According to PBEsol, Fe3Pt5 (space group No. 6) has an average first-shell bond length around the Pt site of 2.783 Å.